With PBE+D3, we obtain for trigonal Cd2HgS2Se (#156) a calculated minimum vertical band gap of 0.232 eV.